Computed values

When Cu replacing Ag in AgRhTe4 [#10] (1 in 4) is calculated with HSE06, the density of states within about 0.4 eV of the Fermi energy is 0.253 states/eV per atom.

We ran PET-OMAD-S (machine-learned potential) on the (010) surface of Mo3Hf2Si4 [#14] (10.0 Å film) and found that its surface energy is 2.50 J/m^2.

We ran r2SCAN on RhIrY5O12 [#5] (remark: doubtful) and found that its volume per atom is 13.2 Å³ per atom.

When Zn replacing Pt in PdPtHf4 [#123] (1 in 4) is calculated with r2SCAN, the energy of substitution is 1.88 eV.

We ran PBEsol on a (110) thin film of In4Ti5 (about 7 Å thick) and found that its unit-cell edge length a is 3.272 Å, its lattice parameter b is 14.27 Å, its avg. NN distance r_NN is 2.847 Å and its height difference Δz between the highest and lowest atoms is 5.329 Å.

When Fe2BiSbO8 [Immm] is calculated with LDA (remark: not the ground state; doubtful: it includes the strain energy of another functional's geometry), the formation energy from the elements is -1.37 eV per atom.

We ran HSE06 on Sn4Ge4SeS3Te4 [#8] and found that its calculated band gap E_g is 0.82 eV.

We ran HSE06 on Pt replacing Cu in copper germanium telluride [#8] (1 in 10) (remark: doubtful: it includes the strain energy of another functional's geometry) and found that its energy of substitution is 0.58 eV.

We ran optB88-vdW on In replacing Zn in Zn2AuBaSi [#107] (1 in 10) and found that its density of states within about 0.4 eV of the Fermi energy is 0.376 states/eV per atom.

We ran HSE06 on In2Ba3As4 [#12] and found that its separation of the closest pair of atoms is 2.589 Å.

We ran TM on a neutral Ag antisite on the Au site (next to 2 Ag, 7 Au and 2 Ge) in Ag2Au6Ge [#65] (27-atom cell) (remark: doubtful: the cells may differ in a second way, such as a distortion that only some of them made, so their differences needn't come from the stated change) and found that its density of states within about 0.4 eV of the Fermi energy is 0.316 states/eV per atom.

We ran BEEF-vdW on Sb replacing Li in α-lithium oxide (1 in 16) (remark: doubtful: it includes the strain energy of another functional's geometry) and found that its energy of substitution is 6.00 eV.